With r2SCAN+U, we obtain for SrCu₂O₃ (#141) a D_calc of 5.42 g/cm3 and a formation energy ΔEcp relative to the most competing phases of 80 meV per atom. With r2SCAN+rVV10, we obtain for MgMo₂Se₇ (#1) a D_calc of 5.56 g/cm3, a formation energy ΔEcp relative to the most competing phases of 46 meV per atom and a cohesive energy of 3.98 eV/atom. Calculations on Ni₂SiTe₄ (#166) with r2SCAN+rVV10 yield a D_calc of 7.09 g/cm3, a formation energy ΔEcp relative to the most competing phases of 27 meV per atom, a cohesive energy of 3.74 eV/atom and a N(EF) of 0.42 per eV per atom. With r²SCAN, we obtain for Hf2SiN4 (Pmma) a D_calc of 9.04 g/cm3, a formation energy ΔEcp relative to the most competing phases of 46 meV per atom, a cohesive energy of 6.85 eV/atom and a N(EF) of 0.09 per eV per atom. With r²SCAN, we obtain for Pd₃B₂ (#31) a D_calc of 9.30 g/cm3, a formation energy ΔEcp relative to the most competing phases of 42 meV per atom, a cohesive energy of 5.14 eV/atom and a N(EF) of 0.26 per eV per atom. Calculations on In₂Ga₁₁N₈ (#160) (spin-unpolarized) with r²SCAN yield a D_calc of 6.24 g/cm3, a cohesive energy of 3.98 eV/atom and a N(EF) of 0.07 per eV per atom. With r²SCAN, we obtain for OsN₂ (#148) a D_calc of 12.86 g/cm3, a formation energy ΔEcp relative to the most competing phases of 778 meV per atom, a cohesive energy of 5.13 eV/atom and a N(EF) of 0.39 per eV per atom. With r²SCAN, we obtain for Re₄Ge₃ (#220) a D_calc of 15.03 g/cm3, a cohesive energy of 5.41 eV/atom and a N(EF) of 0.735 per eV per atom. Calculations on ZrTaCo₂ (#11) with GGA-PBEsol yield a D_calc of 11.00 g/cm3, a formation energy ΔEcp relative to the most competing phases of 26 meV per atom and a N(EF) of 1.03 per eV per atom. Calculations on ZnCN₂ (#119) with r2SCAN+rVV10 yield a D_calc of 3.42 g/cm3 and a cohesive energy of 4.91 eV/atom. With r²SCAN, we obtain for ScTa₃ (#225) a D_calc of 12.91 g/cm3, a formation energy ΔEcp relative to the most competing phases of 236 meV per atom, a cohesive energy of 6.75 eV/atom and a N(EF) of 1.38 per eV per atom. With r²SCAN, we obtain for hexagonal Fe₃Sn a D_calc of 8.39 g/cm3, a formation energy ΔEcp relative to the most competing phases of 68 meV per atom, a cohesive energy of 4.23 eV/atom and a N(EF) of 0.55 per eV per atom. With r2SCAN+U+rVV10, we obtain for CoSn2O6 (P1) a D_calc of 6.02 g/cm3 and a formation energy ΔEcp relative to the most competing phases of 114 meV per atom. With r²SCAN, we obtain for Pd₂O₃ (#10) a D_calc of 7.72 g/cm3, a cohesive energy of 3.86 eV/atom and a N(EF) of 0.084 per eV per atom. With r²SCAN, we obtain for Ti₂Ga₂N (#164) a D_calc of 5.92 g/cm3, a formation energy ΔEcp relative to the most competing phases of 50 meV per atom, a cohesive energy of 5.00 eV/atom and a N(EF) of 0.40 per eV per atom. With r²SCAN, we obtain for SiI₄ (#205) a D_calc of 3.82 g/cm3, a formation energy ΔEcp relative to the most competing phases of -92 meV per atom and a cohesive energy of 2.37 eV/atom. Experiment gives it a density of 4.198 g/cm³ (cubic) and a cohesive energy of 2.18 eV per atom (heats of formation). With r²SCAN, we obtain for Cu₄WO₅ (#12) a D_calc of 6.65 g/cm3, a formation energy ΔEcp relative to the most competing phases of 105 meV per atom and a cohesive energy of 4.90 eV/atom. With r²SCAN, we obtain for InAlSi₂S₆ (#1) a D_calc of 2.82 g/cm3, a formation energy ΔEcp relative to the most competing phases of 18 meV per atom and a cohesive energy of 4.15 eV/atom. With r²SCAN, we obtain for InGaO (P21/c) a D_calc of 5.79 g/cm3, a cohesive energy of 3.86 eV/atom and a N(EF) of 0.10 per eV per atom. Calculations on MnN (#186) with r²SCAN yield a D_calc of 5.20 g/cm3, a formation energy ΔEcp relative to the most competing phases of 183 meV per atom, a cohesive energy of 4.41 eV/atom and a N(EF) of 0.42 per eV per atom. Calculations on SrMo₂O₆ (#2) with r²SCAN yield a D_calc of 5.18 g/cm3, a formation energy ΔEcp relative to the most competing phases of 37 meV per atom, a cohesive energy of 5.86 eV/atom and a N(EF) of 0.06 per eV per atom. Calculations on Ni10O9(OH)2 (P-3m1) with r2SCAN+U+rVV10 yield a D_calc of 6.35 g/cm3 and a formation energy ΔEcp relative to the most competing phases of 8 meV per atom. Calculations on Rb₂NiSe₃ (#11) with r²SCAN yield a D_calc of 4.33 g/cm3 and a cohesive energy of 3.18 eV/atom. Calculations on Au2O (Pn-3m) (no spin) with r²SCAN yield a D_calc of 12.88 g/cm3 and a cohesive energy of 3.17 eV/atom.